[HSE06 on r2SCAN geometries] amorphous In-Ga oxide (In:Ga = 1:5), Ga atom (bonded to 4 O; 3.73 Å from the defect) at an O vacancy (charge +2; the missing O was bonded to 1 In and 2 Ga; nearest metals Ga at 2.1 Å, Ga at 2.4 Å, In at 2.5 Å, Ga at 3.6 Å and Ga at 3.6 Å) (remark: such values missed their lab check; a learned potential made the glass; includes a lasting rearrangement of the glass): ⁷¹Ga quadrupolar coupling constant C_Q = -11.0 MHz
[DFT (r2SCAN)] amorphous Ga-Zn oxide (Ga:Zn = 2:1), Ga atom (bonded to 4 O; 3.11 Å from the defect) at an O vacancy (charge 0; the missing O was bonded to 2 Ga and 1 Zn; nearest metals Ga at 1.4 Å, Ga at 1.6 Å, Zn at 2.4 Å, Ga at 3.1 Å and Ga at 3.3 Å) (remark: such values missed their lab check; a learned potential made the glass): ⁷¹Ga quadrupolar coupling constant C_Q = -8.0 MHz, electric field gradient asymmetry parameter = 0.23
[r2SCAN with semicore states] amorphous In-Ga-Zn oxide (In:Ga:Zn = 1:4:1), Ga atom (bonded to 4 O at 1.83 to 1.92 Å), defect-free, quenched sample 3 (remark: such values missed their lab check; a learned potential made the glass): ⁷¹Ga quadrupolar coupling constant C_Q = 14.4 MHz
[r2SCAN with semicore states] amorphous In-Ga oxide (In:Ga = 1:2), Ga atom (bonded to 4 O at 1.81 to 1.89 Å), defect-free, quenched sample 6 (remark: such values missed their lab check; a learned potential made the glass): ⁷¹Ga quadrupolar coupling constant C_Q = 22.5 MHz
[HSE06 on r2SCAN geometries] amorphous Ga2O3, Ga atom (bonded to 4 O; to 5 O without the defect; 2.67 Å from the defect) at interstitial H (charge +1; as a hydroxyl; nearest metals Ga at 2.3 Å, Ga at 2.4 Å, Ga at 2.7 Å, Ga at 2.7 Å and Ga at 3.0 Å) (remark: such values missed their lab check; a learned potential made the glass): ⁷¹Ga quadrupolar coupling constant C_Q = 23.5 MHz
[DFT (r2SCAN)] a-GaZnO (Ga:Zn = 5:1), Ga atom (bonded to 4 O; to 5 O without the defect; 2.53 Å from the defect) at an O vacancy holding two H (charge +2; as one H on metal and a hydroxyl; the missing O was bonded to 3 Ga; nearest metals Ga at 1.6 Å, Ga at 2.6 Å, Ga at 3.0 Å, Ga at 3.3 Å and Ga at 3.3 Å) (remark: such values missed their lab check; a learned potential made the glass): ⁷¹Ga quadrupolar coupling constant C_Q = 16.3 MHz, electric field gradient asymmetry parameter = 0.28
[LAK on r2SCAN geometries] a-InGaO (In:Ga = 1:1), Ga atom (bonded to 5 O; to 4 O without the defect; 3.60 Å from the defect) at an O vacancy holding one H (charge -1; as H on metal; the missing O was bonded to 3 In and 1 Ga; nearest metals Ga at 1.5 Å, In at 2.4 Å, In at 2.4 Å, In at 2.5 Å and Ga at 3.6 Å) (remark: such values missed their lab check; a learned potential made the glass; it may ionize in a larger cell; metals trap two of the electrons, and in HSE06 such forms are almost never as stable as charge +1): ⁷¹Ga quadrupolar coupling constant C_Q = 11.5 MHz
[LAK on r2SCAN geometries] a-GaZnO (Ga:Zn = 1:1), Ga atom (bonded to 5 O at 1.81 to 2.15 Å), defect-free, quenched sample 8 (remark: such values missed their lab check; a learned potential made the glass): ⁷¹Ga quadrupolar coupling constant C_Q = 16.8 MHz